Calculated properties

Calculations on a vanadium substitutional on Ga in rhombohedral indium gallium zinc oxide (ZnInGaO₄) (R3m) (ordered host, defect in charge state +2) with hybrid DFT (HSE06) (remark: its small supercell probably lowers the symmetry) yield a distance from V to O (the 3 nearest O) of 1.76 Å, a stretching force constant between V and O (the 3 nearest O) of 17.1 eV/Å², a distance from V to O (the 4th nearest O) of 1.87 Å, a stretching force constant between V and O (the 4th nearest O) of 4.6 eV/Å², a distance from V to O (the 5th nearest O) of 1.93 Å and a stretching force constant between V and O (the 5th nearest O) of 2.4 eV/Å².